Calculated properties

crystal	space group	theory	result
Hf5ZrN5	C2/m, #12	r²SCAN	states at the Fermi level per eV per atom of its element (Hf 5d) 0.45; states at the Fermi level per eV per atom of its element (Zr 4d) 0.44; states at the Fermi level per eV per atom of its element (N 2p) 0.091
Ca2Ga2Ge	C2/m, #12	r²SCAN	states at the Fermi level per eV per atom of its element (Ca 3d) 0.25; states at the Fermi level per eV per atom of its element (Ga 4s) 0.042; states at the Fermi level per eV per atom of its element (Ga 4p) 0.22; states at the Fermi level per eV per atom of its element (Ge 4s) 0.040; states at the Fermi level per eV per atom of its element (Ge 4p) 0.20
Hf4CuGe4	C2/m, #12	r²SCAN	states at the Fermi level per eV per atom of its element (Hf 5d) 0.60; states at the Fermi level per eV per atom of its element (Cu 3d) 0.15; states at the Fermi level per eV per atom of its element (Ge 4s) 0.013; states at the Fermi level per eV per atom of its element (Ge 4p) 0.11
Ag2AuZn6	C2/c, #15	r²SCAN	states at the Fermi level per eV per atom of its element (Ag 4d) 0.040; states at the Fermi level per eV per atom of its element (Au 5d) 0.060; states at the Fermi level per eV per atom of its element (Zn 3d) 0.006
Y3ZnIn3Ge2	P-62m	r²SCAN	states at the Fermi level per eV per atom of its element (Y 4d) 0.67; states at the Fermi level per eV per atom of its element (Zn 3d) 0.013; states at the Fermi level per eV per atom of its element (In 5s) 0.033; states at the Fermi level per eV per atom of its element (In 5p) 0.16; states at the Fermi level per eV per atom of its element (Ge 4s) 0.013; states at the Fermi level per eV per atom of its element (Ge 4p) 0.19
HfIrPdIn	F-43m, #216	r²SCAN	states at the Fermi level per eV per atom of its element (Hf 5d) 0.55; states at the Fermi level per eV per atom of its element (Ir 5d) 0.66; states at the Fermi level per eV per atom of its element (Pd 4d) 0.34; states at the Fermi level per eV per atom of its element (In 5s) 0.044; states at the Fermi level per eV per atom of its element (In 5p) 0.45
Eu3Ge2As4	P2_1/c, #14	r2SCAN+rVV10	states at the Fermi level per eV per atom of its element (Eu 5d) 0.12; states at the Fermi level per eV per atom of its element (Eu 4f) 0.91; states at the Fermi level per eV per atom of its element (Ge 4s) 0.031; states at the Fermi level per eV per atom of its element (Ge 4p) 0.034; states at the Fermi level per eV per atom of its element (As 4s) 0.005; states at the Fermi level per eV per atom of its element (As 4p) 0.078
Zr3NbN3	Cmcm, #63	r²SCAN	states at the Fermi level per eV per atom of its element (Zr 4d) 0.55; states at the Fermi level per eV per atom of its element (Nb 4d) 1.19; states at the Fermi level per eV per atom of its element (N 2p) 0.13
B6C	R-3m, #166	r²SCAN	states at the Fermi level per eV per atom of its element (B 2p) 0.083; states at the Fermi level per eV per atom of its element (C 2p) 0.066
Y6P3Se2S	C2/m, #12	r²SCAN	states at the Fermi level per eV per atom of its element (Y 4d) 0.55; states at the Fermi level per eV per atom of its element (P 3p) 0.068; states at the Fermi level per eV per atom of its element (Se 4p) 0.078; states at the Fermi level per eV per atom of its element (S 3p) 0.070
Y4C5	Pbam	r²SCAN	states at the Fermi level per eV per atom of its element (Y 4d) 0.46; states at the Fermi level per eV per atom of its element (C 2p) 0.22
NiIrBi6	C2/m	r2SCAN+rVV10	states at the Fermi level per eV per atom of its element (Ni 3d) 0.68; states at the Fermi level per eV per atom of its element (Ir 5d) 0.51; states at the Fermi level per eV per atom of its element (Bi 6s) 0.064; states at the Fermi level per eV per atom of its element (Bi 6p) 0.31
ZrPd7As2	I4/mmm, #139	r²SCAN	states at the Fermi level per eV per atom of its element (Zr 4d) 0.32; states at the Fermi level per eV per atom of its element (Pd 4d) 0.31; states at the Fermi level per eV per atom of its element (As 4s) 0.055; states at the Fermi level per eV per atom of its element (As 4p) 0.64
CsCl-type MgPd	Pm-3m, #221	r²SCAN	states at the Fermi level per eV per atom of its element (Pd 4d) 0.22
Sr2CoMnO6	I4/mmm, #139	r2SCAN+U	states at the Fermi level per eV per atom of its element (Sr 4d) 0.038; states at the Fermi level per eV per atom of its element (Co 3d) 0.45; states at the Fermi level per eV per atom of its element (Mn 3d) 0.070; states at the Fermi level per eV per atom of its element (O 2p) 0.67
Zr2Ag3In3	Pmmm, #47	r²SCAN	states at the Fermi level per eV per atom of its element (Zr 4d) 1.47; states at the Fermi level per eV per atom of its element (Ag 4d) 0.086; states at the Fermi level per eV per atom of its element (In 5s) 0.022; states at the Fermi level per eV per atom of its element (In 5p) 0.32